First-principles data

1. V4S7Se (space group R3m): r²SCAN calculated VBM–CBM gap 0.0 eV